Calculations on SrCaTi2O6 (strontium calcium titanium oxide) [Fm-3m, #225] with rigid-ion Morse (force field) (remark: doubtful: the cell and its end members may not have kept one structure) yield an energy relative to the composition-weighted average of SrTiO3 and CaTiO3 in their Pm-3m forms of 5.288 meV/atom.